Simulation summary

Calculations on Cu(P(CH3)3)Cp adsorbed on Al-terminated θ-CuAl2(001) precovered with 21.9 Cu per nm² (1.83 nm² cell) with rev-vdW-DF2 (remark: the layer has a lower arrangement that the search missed; the layer is metastable) yield a shortest bond from adsorbate Cu to surface Cu of 2.42 Å, a shortest bond from adsorbate C to surface Cu of 2.16 Å, a Cu-P bond length within the adsorbate of 2.27 Å, a longest C-P bond length within the adsorbate of 1.84 Å, a longest C-C bond length within the adsorbate of 1.44 Å and a Cu-C bond length within the adsorbate of 2.32 Å.